DFT results

1. CdN₆Ta₂Zn₃ in C2: vdW-DF-C09 hole conductivity effective mass (directional harmonic mean) 1.246 m_0